DFT results

| crystal | symmetry | case | method | remark | ⁶⁹Ga quadrupole coupling constant [MHz] | N↑ − N↓ in the atom's Voronoi cell [electrons] |
|---|---|---|---|---|---|---|
| wurtzite GaN | P63mc | F on N's site next to Mg on Ga's site, charge 0, spin 1/2, about C1 symmetry, nucleus: Ga with 3 N at 1.95 to 1.96 Å, with the most spin | DD-PBE0 on HSE06 geometries | this charge is never the stable one | 25.6 | 0.384 |